We ran r2SCAN+rVV10 on r2SCAN geometries on interstitial Ru in amorphous CaMgSi2O6 (charge +4, Fermi level at mid-gap, mean over cells' lowest sites) (remark: not checked against measurements; a learned potential made the glass) and found that its dissolution energy relative to bulk Ru is 5.90 eV and its solution energy relative to an isolated Ru atom is -0.77 eV. We ran PBEsol on r2SCAN geometries on the Sb_Si defect in Si2 Ta1 [No. 180] (rich limits set by the pure elements or spontaneous vacancies, ignoring other compounds) (remark: not checked against measurements) and found that its solution energy of Sb under Ta-rich conditions, relative to bulk Sb is 1.02 eV and its solution energy of Sb under Si-rich conditions, relative to bulk Sb is 1.90 eV. We ran PBEsol on r2SCAN geometries on the Cd_C defect in Al1 C1 V2 [No. 194] (remark: not checked against measurements) and found that its heat of solution of cadmium (references: bulk Cd, diamond-phase carbon) is 8.79 eV. When one B atom captured by the Ti monovacancy in N1 Ti2 [No. 136] (B next to 1 N, including the vacancy's formation, B taken from α-rhombohedral B, removed Ti referred to the pure element) is calculated with DFT-r2SCAN (remark: not checked against measurements), the heat of solution without zero-point correction is 4.18 eV. When the Os_i defect in N1 Ta1 [No. 187] is calculated with DFT-r2SCAN (remark: not checked against measurements), the dissolution energy of Os, referenced to bulk Os is 13.13 eV. We ran r2SCAN+rVV10 on r2SCAN geometries on interstitial Ni in amorphous LaAlO3 (charge +3, Fermi level at mid-gap, mean over cells' lowest sites) (remark: not checked against measurements; a learned potential made the glass) and found that its dissolution energy relative to bulk Ni is 2.57 eV and its solution energy relative to an isolated Ni atom is -2.28 eV. When interstitial Ag in amorphous Al3O3N (charge +1, Fermi level at mid-gap, mean over cells' lowest sites) is calculated with HSE06 on r2SCAN geometries (remark: not checked against measurements; a learned potential made the glass), the solution energy relative to an isolated Ag atom is -0.84 eV. When the Ru_Mo defect in Al1 Mo3 [No. 223] is calculated with optB86b-vdW on r2SCAN geometries (remark: not checked against measurements), the solution energy of Ru relative to bulk Ru and bulk Mo is 0.16 eV. When interstitial Re in amorphous Ru70Ta30 (relaxed from the largest voids, mean over sites) is calculated with PBEsol on r2SCAN geometries (remark: not checked against measurements; a learned potential made the glass), the dissolution energy relative to bulk Re is 0.23 eV and the transition-state solution energy for the easiest hop, relative to bulk rhenium is 1.89 eV. We ran PBEsol on r2SCAN geometries on La on Si's site in MoSi2 [I4/mmm] (rich limits set by the pure elements or spontaneous vacancies, ignoring other compounds) (remark: not checked against measurements; may not be converged with the cell's size) and found that its solution energy of La under Mo-rich conditions, relative to bulk La is 3.85 eV and its solution energy of La under Si-rich conditions, relative to bulk La is 4.76 eV. When Ag on C's site in NbC [Fm-3m] is calculated with optB86b-vdW on r2SCAN geometries (remark: not checked against measurements), the heat of solution of silver (references: bulk Ag, diamond-phase carbon) is 4.70 eV. When interstitial Rh in amorphous SnO2 (charge +3, Fermi level at mid-gap, mean over cells' lowest sites) is calculated with DD-PBE0 on r2SCAN geometries (remark: not checked against measurements; a learned potential made the glass; charge or spin leaves the guest in some cells; an electronic state is unsure; this method may prefer other sites), the solution energy relative to an isolated Rh atom is -7.27 eV. When the Re_Mo defect in Mo3 Si1 [No. 223] is calculated with optB86b-vdW on r2SCAN geometries (remark: not checked against measurements), the solution energy of Re relative to bulk Re and bulk Mo is 0.47 eV. We ran PBEsol on r2SCAN geometries on Nb on Ni's site in Ni3Si [Pm-3m] (remark: not checked against measurements) and found that its solution energy of Nb relative to bulk Nb and bulk Ni is 1.28 eV. We ran DFT-r2SCAN on one S atom captured by the Ti monovacancy in Si2 Ti1 [No. 63] (S next to 8 Si, including the vacancy's formation, S taken from H2S with release of H2, removed Ti referred to the pure element) (remark: not checked against measurements) and found that its heat of solution without zero-point correction is 4.97 eV and its ZPE-corrected solution energy is 4.88 eV. When one I atom captured by the Ru monovacancy in Al1 Ru1 [No. 221] (I next to 7 Ru and 7 Al, one Al atom moved from its own site to a site of Ru, including the vacancy's formation, I taken from I2 gas, removed Ru referred to the pure element) is calculated with r2SCAN+rVV10 on rescaled r2SCAN geometries (remark: not checked against measurements), the heat of solution without zero-point correction is 3.63 eV and the heat of solution with the ZPE correction calculated in r2SCAN is 3.66 eV. When the Mo_Si defect in Pd2 Si1 [No. 189] (the lowest of the inequivalent sites) is calculated with RPBE on r2SCAN geometries (remark: not checked against measurements), the solution energy of Mo relative to bulk Mo and bulk Si is 3.27 eV. We ran HSE06 on r2SCAN geometries on an extra Sc atom in organosilicate glass (SiCOH) with two methyl groups to three Si (charge +2, Fermi level at mid-gap, mean over cells' lowest sites) (remark: not checked against measurements; the glass is a bond-switching model) and found that its solution energy relative to an isolated Sc atom is -3.29 eV. When an interstitial Ta solute atom in hydrogenated amorphous silicon carbonitride SiCN:H (39% H) (charge +3, Fermi level at mid-gap, mean over cells' lowest sites) is calculated with HSE06 on r2SCAN geometries (remark: not checked against measurements; the glass is a bond-switching model; an electronic state is unsure; the glass settled further in some cells), the solution energy relative to an isolated Ta atom is -1.96 eV. When the Pt_Ti defect in Si1 Ti1 [No. 62] (rich limits set by the pure elements or spontaneous vacancies, ignoring other compounds) is calculated with DFT-r2SCAN (remark: not checked against measurements), the solution energy of Pt under Ti-rich conditions, relative to bulk Pt is 2.00 eV and the solution energy of Pt under Si-rich conditions, relative to bulk Pt is 0.39 eV. We ran r2SCAN+rVV10 on r2SCAN geometries on an extra Co atom in amorphous Si4O5N2 (charge +3, Fermi level at mid-gap, mean over cells' lowest sites) (remark: not checked against measurements; a learned potential made the glass; charge or spin leaves the guest in some cells) and found that its dissolution energy relative to bulk Co is 6.78 eV and its solution energy relative to an isolated Co atom is 1.89 eV. When the K_Al defect in Al3 Sc1 [No. 221] (rich limits set by the pure elements or spontaneous vacancies, ignoring other compounds) is calculated with DFT-r2SCAN (remark: not checked against measurements), the solution energy of K under Al-rich conditions, relative to bulk K is 4.33 eV and the solution energy of K under Sc-rich conditions, relative to bulk K is 3.67 eV. When the Li_i defect in Mo1 N1 [No. 62] is calculated with PBEsol on r2SCAN geometries (remark: not checked against measurements; the perfect host can distort, which makes this less sure), the dissolution energy of Li, referenced to bulk Li is 2.65 eV. We ran DFT-r2SCAN on the Cd_Al defect in Al2 Au1 [No. 225] (remark: not checked against measurements) and found that its solution energy of Cd relative to bulk Cd and bulk Al is 0.85 eV.